DFT results

Calculations on N on O's site in amorphous In-Ga-Zn oxide (In:Ga:Zn = 5:1:6) (mean over sites, Fermi level at the conduction band minimum, against ½N2 and ½O2) with DD-PBE0 (remark: a learned potential made the glass; not checked against measurements, and a related check on crystals missed) yield an E^f (q = +1) of 5.49 eV and an E^f (q = -1) of 3.86 eV. Calculations on the etch step *RuO2 + *O → RuO3(g) (the Ru is an adatom, and takes O from the terrace) on Ru(0001) with 8.9×10¹⁴ O/cm² on its terrace (1.01 nm² cell) with transition-state theory on r2SCAN+rVV10 (remark: not checked against measurements; the products lie above the transition state) yield a log10(k [s⁻¹]) of the activated step at 25 °C of 4.2, a log10(k [s⁻¹]) of the activated step at 250 °C of 8.1 and a log10(k [s⁻¹]) of the activated step at 600 °C of 10.1. With HSE06-D3(BJ)//r2SCAN+rVV10, we obtain for the reaction O-H* + SiMe2(NMe2)2 → O-SiMe2(NMe2)* + HNMe2 (SiMe2(NMe2)2 = bis(dimethylamino)dimethylsilane) on amorphous TiO2 with 4.1 OH per nm² (1.46 nm² cell) (remark: r2SCAN+rVV10 missed its lab check on barriers; one patch of a glass that a learned potential made; the saddle may be that of another motion) a ΔE‡ (from the adsorbed state) of 0.22 eV and an E_TS relative to the separated reactants of -1.10 eV. With binary-encounter-Bethe (BEB) theory on Hartree-Fock orbitals with an ωB97M-V threshold, we obtain for gaseous BMe(OMe)2 (name: dimethoxy(methyl)borane) (remark: not checked against measurements) a rate coefficient for ionization by electron impact (Maxwell–Boltzmann distribution, k_BT_e = 2 eV) of 1.3e-16 m³/s, a rate coefficient for ionization by electron impact (Maxwell–Boltzmann distribution, k_BT_e = 3 eV) of 1.4e-15 m³/s, a rate coefficient for ionization by electron impact (Maxwell–Boltzmann distribution, k_BT_e = 5 eV) of 1.2e-14 m³/s and a rate coefficient for ionization by electron impact (Maxwell–Boltzmann distribution, k_BT_e = 10 eV) of 7.3e-14 m³/s. Calculations on the reaction NiCp(NO)(g) + Si2H6(g) → NiSi2(s) + 1/3 CpH(g) + 2/3 C2H2(g) + HCN(g) + CO(g) + 10/3 H2(g) with rev-vdW-DF2 (remark: this method missed its lab check, putting depositions too far uphill) yield an electronic energy change of the reaction, ΔE of 0.23 eV, a ΔG at 200 °C with each gas at 1 bar of -2.81 eV, a ΔG at 300 °C with each gas at 1 bar of -3.37 eV and a ΔG at 400 °C with each gas at 1 bar of -3.93 eV. With r2SCAN+rVV10, we obtain for an isolated copper adatom on the (110) surface of tungsten subjected to 3% tensile biaxial strain (remark: not checked against measurements) a hopping barrier along the easiest diffusion direction of 0.355 eV. With r2SCAN+rVV10 on rescaled r2SCAN geometries, we obtain for C trapped at a vacancy in Ir (space group Fm-3m) (vacancies in equilibrium, under 1 bar each of CH4 and H2, if no compound forms) (remark: not checked against measurements) a log10 of the equilibrium concentration of dissolved C in atoms per host atom at 100 °C of -51.8, a log10 of the equilibrium concentration of dissolved C in atoms per host atom at 400 °C of -26.1 and a log10 of the equilibrium concentration of dissolved C in atoms per host atom at 800 °C of -13.9. Calculations on Si(CH3)3(N(CH3)2) + AlH3 → SiH(CH3)2(N(CH3)2) + AlH2(CH3) (gas phase, ligand exchange) with ωB97X-D3(BJ) yield a length of the new silicon–hydrogen bond in the first reaction product of 1.49 Å, a MBO of the newly formed Si–H bond in product 1 of 0.94, a Hirshfeld charge of Si in the first product of 0.39 e, an interatomic distance R(Al-C) of the newly created bond in the second product of 1.95 Å, a Mayer's bond order for the new aluminum-carbon bond in the second-listed product of 1.07 and a Hirshfeld charge on Al in the second product of 0.52 e. Calculations on a Cl atom (bonded to 3 Co of the surface; one of 2 alike) of reacted Cl2 (split into 2 × Cl (on Co)) on clean Co(0001) (coverage 1.19 per nm²) with r2SCAN ΔSCF on r2SCAN+rVV10 geometries (remark: other products may be lower) yield a BE(Cl 2p3/2) relative to the Fermi edge with single-line experimental calibration of 198.67 eV. With r²SCAN, we obtain for Al substituting for Cu at the (112)[1-10] symmetric tilt grain boundary in θ-CuAl2 (1.21 solute atoms per nm²) (remark: may include another fault beside the boundary; a lower structure may exist) a nearest-neighbor Al-Cu distance (shortest) of 2.41 Å, a shortest Al–Al interatomic distance of 2.57 Å and a GB expansion along the plane normal, referenced to the clean GB of 0.06 Å. With ωB97M-V//r2SCAN+rVV10, we obtain for the reaction In* + 3 F* + 2 HCOOH(g) → In vacancy + InF(HCOO)2(g) + 2 HF(g) at a top In atom (originally bonded to 3 O and 3 F) on fluorinated bixbyite In2O3(111), with 3.4 F per nm² (1.78 nm² cell) (remark: r2SCAN+rVV10 missed its lab check on which materials etch) an energy of the overall reaction per atom removed of 5.61 eV. With GGA-PBEsol, we obtain for the band of the Si-H stretch of SiH3 bonded to O (the higher in wavenumber of 2 such; 2 modes per cell) at the reacting site before the step O-SiH3* + H2O → O-SiH2(OH)* + H2 (earlier: SiH3(NiPr2) binds at O-H and loses NiPr2 as HNiPr2) on OH-terminated α-cristobalite SiO2(101) with 4.9 single Si-OH groups per nm² (1.6 nm² cell) an average length of the bonds undergoing the stretching vibration of 1.493 Å. With HISS, we obtain for regular Si–Si pair bond in the near-interface region of Si4O5N2 on Si(001) (0.1 Å into the amorphous Si4O5N2 from interface 2, total charge 0, reaction: Si-Si + H2 → Si-H + H-Si) (remark: one path at one site in one model; not checked against measurements) an energy change of the reaction (products minus reactants) of 1.09 eV. Calculations on cleavage on the (0001) plane of ZrB2 (space group P6/mmm) (AlB2-type structure, cut between atomic planes 1.78 Å apart, with Zr outermost on one side and B on the other) with RPBE on rescaled r2SCAN geometries (remark: not checked against measurements) yield an ideal work of separation to form two surfaces relaxed with (1×1) periodicity of 7.35 J m-2, a rigid W_sep (both faces together, unrelaxed) of 7.53 J m-2 and a peak cohesive stress in unrelaxed cleavage, approximated by the stress at r2SCAN's peak-stress opening of 44.2 GPa. Calculations on an O atom (neighbours Ga at 1.83 Å (which has 4 O), In at 2.19 Å (5 O), In at 2.21 Å (6 O), In at 2.58 Å (6 O)) in a-In–Ga–Zn–O with cation ratio In:Ga:Zn = 2:1:1 (defect-free, quenched sample 5) with r2SCAN ΔSCF (remark: not checked against measurements; a learned potential made the glass) yield an O 1s core-level shift (CLS) from the mean O binding energy in the pristine film of -0.03 eV. With RPBE//rev-vdW-DF2, we obtain for the reaction MoCp2* → Mo(cyclo[CCHCHCHCH])(Cp)* + H* on Si-terminated tetragonal MoSi2(112) (remark: the barrier may be too low, as DFT didn't follow the whole path) an activation energy from the adsorbed reactant of 1.48 eV. Calculations on a Pt substitutional on Ga (Pt_{Ga}) in InGaZnO4 (space group P2/m) (Ga and Zn ordered in rows, charge +2, spin 1/2, about C1 symmetry, nucleus: In with 6 O at 2.13 to 2.25 Å, 3.68 Å from the atom with the most spin) with r2SCAN on HSE06 geometries (remark: the isotropic part lacks core polarization) yield an isotropic hyperfine coupling constant a_iso for ¹¹⁵In of -5.10 MHz and a ¹¹⁵In dipolar hyperfine coupling T (A∥ = A_iso + 2T) of 0.32 MHz. Calculations on diffusion of the Ge interstitial or interstitialcy along the Σ5 (310)[001] symmetric tilt grain boundary in diamond-cubic Si (charge 0) with HSE (remark: not checked against measurements) yield an E_seg vs. the same defect in bulk Si (negative = bound) of -1.44 eV. Calculations on the gas-phase reaction Cu(OAc) → Cu + OAc with a collision-limit estimate on ωB97M(2)//PBE0-D3(BJ) (remark: not checked against measurements) yield a log10 of an upper bound on the high-pressure rate constant in s⁻¹ at 200 °C of -21.7, a log10 of an upper bound on the high-pressure rate constant in s⁻¹ at 300 °C of -15.1 and a log10 of an upper bound on the high-pressure rate constant in s⁻¹ at 400 °C of -10.4. Calculations on a cyclo[C(CH3)(SiH2)CHCHCHCH] adsorbate on PtSi(011) with Si termination (axes b < a < c) with rev-vdW-DF2 yield a net adsorbate charge (Bader partitioning of the electron density) of -0.70 e, a ΔWF on adsorption, 1.58 nm² per adsorbate of -0.42 eV and a highest unscaled harmonic adsorbate frequency ω_max of 3102 cm^-1. Calculations on Si3Ge (P-4m2) with Sb on 6.25% of the Ge sites (7.5×10²⁰ cm⁻³) (ordered alloy, periodic array of neutral dopants, at the undoped r2SCAN lattice, no spin-orbit coupling) with TASK on r2SCAN geometries (remark: not checked against measurements; the sampled k-points may miss some valleys) yield an E_F − E_C (undoped host with the same number of electrons in jellium) of 0.466 eV. Calculations on the gas-phase dissociative electron attachment e⁻ + ZrCpF3 → ZrCpF2 + F⁻ with PBE0-D3(BJ)//ωB97X-D3(BJ) (remark: not checked against measurements) yield a 0 K thermochemical limit for the reaction of 3.07 eV. With transition-state theory on rev-vdW-DF2//r2SCAN+rVV10, we obtain for MoCl5 adsorbed on a full inhibitor layer of aniline (bound by aniline → C6H6N* + H*; 1.7 per nm²) on bare amorphous HfO2 surface (1.19 nm² cell) (remark: not checked against measurements; one patch of a glass that a learned potential made; with estimated vibrations) an activation energy of non-dissociative desorption at 400 °C (Arrhenius) of 2.13 eV, a lg(k_des/s⁻¹), molecular desorption, T = 250 °C of -1.7, a lg(k_des/s⁻¹), molecular desorption, T = 400 °C of 2.9 and a lg(k_des/s⁻¹), molecular desorption, T = 550 °C of 5.8. With ωB97M-V/C-PCM//B3LYP-D4, we obtain for the aqueous oxidation of the Si-Si bond of SiH(GeH3)(SiH3)-SiH3 (a cluster model of SiGe) by H2O2 (3 further explicit waters, etchant at 1 mol/L, an alternative to the lowest path found, one-step oxidation) (remark: this method missed its lab check) a maximum Gibbs energy rise from the reactants or any minimum to a later transition state at 25 °C of 152.8 kJ mol⁻¹. With transition-state theory on optB88-vdW//r2SCAN+rVV10, we obtain for the reaction Mo(C6H6)2 → C12H11Mo* + H* (by C-H scission, on the surface's metal atoms) at a full inhibitor layer of bis(dimethylamino)dimethylsilane (bound by SiMe2(NMe2)2 → SiC4H12N* + C2H6N*; 1.1 per nm²) on clean (100) surface of TiN (1.78 nm² cell, gas at 10 Pa) (remark: not checked against measurements; from a constrained structure, not a true saddle; with estimated vibrations) a log10 of the back-reaction rate constant in s⁻¹ at 250 °C of 10.1. Calculations on a W substitutional on In (W_{In}) in cubic InP (space group F-43m) with DD-RSH-CAM yield a nearest-neighbour W–P distance, charge state +1 of 2.38 Å, a magnitude of the W displacement from its lattice site for defect charge +1 of 0.05 Å, a nearest-neighbour W–P distance, charge state 0 of 2.36 Å and a magnitude of the W displacement from its lattice site for defect charge 0 of 0.02 Å. Calculations on the aqueous half-reaction [Cu(NH2OH)2(H2O)4]²⁺ + e⁻ ⇌ [Cu(NH2OH)2]⁺ + 4 H2O (ligand, in any protonation state: hydroxylamine) with ωB97M-V/SMD//B3LYP-D4 with 12 explicit outer waters (remark: the method's mean absolute error on like measurements is 0.19 V) yield a standard reduction potential vs. SHE of 0.23 V. With r2SCAN ΔSCF on HSE06 geometries, we obtain for an O atom (bonded to 3 Hf at 2.09 to 2.16 Å; 5.3 Å into the amorphous HfO2 from the SiO2/HfO2 interface nearest the channel's lower face) in a stack of HfO2/SiO2 (La-doped) on Si(001) (remark: atoms' shifts narrowly missed their lab check; one small model of the interface; includes this model's interface dipole) an O 1s photoelectron peak shift in binding energy, zeroed at the mean line within the amorphous SiO2 film on the channel's upper side of -2.14 eV. With CCSD(T)//ωB97X-D3(BJ), we obtain for the electron-induced dipolar dissociation of gaseous YCl2(NCO) into YCl2⁺ and NCO⁻ (remark: not checked against measurements) a 0 K thermochemical limit for the reaction of 8.42 eV. Calculations on a Si dangling bond (backed by three O) near the interface of SiO2 on Si(001) (model 2) (2.6 Å into the amorphous SiO2 from interface 1, total charge 0, reaction: Si-H + HCl → Si-Cl + H2) with RPBE (remark: one path at one site in one model; not checked against measurements) yield an initial state (IS) energy with the noninteracting neutral passivated defect and HCl gas molecule as the reference of 0.59 eV, a relative energy of the transition structure (zero: neutral passivated defect alone + gaseous HCl) of 2.71 eV, an energy of the final state with respect to the neutral passivated site alone and a free HCl molecule of 0.48 eV and a reaction energy for infinitely separated reactants and products of 0.27 eV. Calculations on tBuNH2 adsorbed on amorphous Al2O3 with 7.2 OH per nm² (coverage 0.90 per nm², intact) with r2SCAN+rVV10 (remark: one small patch, and a learned potential made the glass; the surface is metastable, as it has a lower form) yield a slab deformation energy of 0.57 eV, an adsorbate deformation energy of 0.05 eV, an adsorbate-slab interaction energy, excluding deformation energies of -2.09 eV and a change in nonlocal dispersion energy on adsorption of -0.36 eV. Calculations on one N atom replacing one O atom in amorphous In-Ga-Zn oxide (In:Ga:Zn atomic ratio 2:1:3) (at an O site originally bonded to In at 2.10 Å, In at 2.10 Å, Zn at 2.17 Å, In at 2.26 Å) with HSE (remark: a learned potential made the glass; not checked against measurements, and a related check on crystals missed; one site in one model) yield a transition level ε(+/−) measured from the VBM of 1.76 eV.